Simulation summary

- PbClI in Pnma, S substituting for Cl, 1 in 8: PBE M_tot per cell 0.996 μ_B, largest atomic spin magnetic moment 0.215 μ_B